Compound & Space group & System & Method & Remark & Result & experiment \\
\hline
Nb4TaC5 & Amm2 & - & r²SCAN & - & N(E) within ~0.4 eV of EF 0.722 states/eV per atom & - \\
Sn2SiGe3 & Cm & - & PET-OMat-S (machine-learned potential) & - & bulk modulus B 51 GPa & - \\
zinc-blende aluminium arsenide & - & - & HSE & - & calculated band gap Eg 2.3 eV & band gap 2.16 eV (cubic, indirect) \\
TlInBi2 & Pmma & (100) surface plane, 9.7 Å thick film & r²SCAN & doubtful: it includes the strain energy of another functional's geometry & surface energy σ 0.2 J m-2 & - \\
tungsten(VI) dioxydibromide & Pmma & isolated sheet, 1 ML & HSE06@PBE & - & conduction band minimum below the vacuum level 5.7 eV & - \\
ThGa & Pnma & neutral N interstitial, periodic cell with 32 atoms & r²SCAN & - & maximum change in position of a host atom 0.182 angstrom & - \\
SnSiGe2 & P3m1 & neutral Si vacancy defect (next to 3 Ge and 1 Sn), periodic cell with 32 atoms & GGA-PBEsol & - & mean radial displacement of the defect's first coordination shell (positive outward) -0.489 angstrom; maximum change in position of a host atom 1.973 angstrom & - \\
RuPd2NiGe2 & P-4m2 & (001) surface plane, 6.5 Å thick film & GGA-PBEsol & - & E_vac − EF 4.8 eV & - \\
ScNbPS2 & R3m & isolated sheet, 3-layer slab & PBE+D3(BJ) & - & cleavage energy Ecl 0.6 J m-2 & - \\
Mn2SiGe & P2_1 & (001) surface plane, 4.6 Å thick film & SevenNet-l3i5 (machine-learned potential) & - & surface energy σ 1.5 J m-2 & - \\
WMoS2Te2 & Cm & - & PBE+D3(BJ) & - & bulk modulus B 62 GPa & - \\
As2Te3 & C2/m & neutral Te vacancy (site 1 of 3), 30-atom cell, Te-rich & PBE+D3(BJ) & doubtful & formation energy E_f 1.7 eV & - \\